| Crystal | Symmetry | Method | Result |
|---|---|---|---|
| Fe₃Al₂B₃O₁₂ | Ia-3d | r2SCAN+U | highest magnetic moment on any atom 4.04 μB; saturation magnetization 0.00 T; E(lowest non-FM order) − E(FM) -12 meV per magnetic atom |
| Mg₃SnTe₄ | P-3m1 | HSE06 | computed smallest valence-to-conduction band separation at the same k-point 1.43 eV |
| Na₅CuO₂S | P4/mmm | GGA-PBE | density ρ 2.34 g cm⁻³; energy relative to the most stable decomposition products -7 meV/atom; energy of cohesion 3.14 eV atom⁻¹ |
| orthorhombic caesium lead bromide | - | r2SCAN+rVV10 | mass fraction released as Br in the first step 20.7 % |
| EuGd₂O₄Br | P4/mmm | GGA-PBE | volume per atom 18.3 A^3/atom |
| PtZnGa | F-43m | PBEsol, quasi-harmonic to first order | average linear thermal expansion coefficient at 300 K (PBEsol) 9.2 ×10⁻⁶ K⁻¹; DFT-PBEsol average linear TEC in the range 300–1000 K 9.6 ×10⁻⁶ K⁻¹; PBEsol Grüneisen parameter γ at 300 K 1.48; α_V B_T (300 K, PBEsol) 3.48 MPa/K |
| barium metatantalate | Fm-3m | PET-OMAD | MLIP-predicted thermal pressure coefficient αK_T at 300 K 1.74 MPa/K |
| KFe(CN)₂ | C2/m | r²SCAN | magnetic moment per atom 0.00 μ_B/atom |